Computed values

[transition-state theory on r2SCAN+rVV10] Ru(0001) (clean surface), reaction NiCp2 → Ni(C5H5)* + C5H5* (NiCp2 = bis(cyclopentadienyl)nickel), 1.01 nm² cell, gas at 10 Pa (remark: this method missed its lab check on sticking probabilities; a higher saddle may lie on the way; crowded by its periodic images; the adsorbed molecule has a nearly broken bond; the product can fall back, so it assumes a further step that takes 1 s; with estimated vibrations): lg(r_net / s⁻¹) per site, competing pathways excluded, T = 150 °C = 2.6, lg(r_net / s⁻¹) per site, competing pathways excluded, T = 250 °C = 1.9, lg(r_net / s⁻¹) per site, competing pathways excluded, T = 350 °C = 1.4, lg(r_net / s⁻¹) per site, competing pathways excluded, T = 450 °C = 1.1
[rev-vdW-DF2 on r2SCAN+rVV10 geometries] hydrogenated amorphous SiCN with 21 atomic percent hydrogen (simulated as Si46N32C26H28), reaction Si-C + NH3 → Si-NH2 + H-C of one molecule with one Si-C bond, mean over 3 typical bonds (remark: barely checked against measurements; the glass is a bond-switching model; this glass's gap and easiest reactions may be those of defects; probably about 0.2 eV too low, to judge by coupled cluster on molecules; many such bonds gave no path; at some sites a higher saddle may lie on the way): transition-state energy relative to the gas-phase molecule and pristine glass = 2.07 eV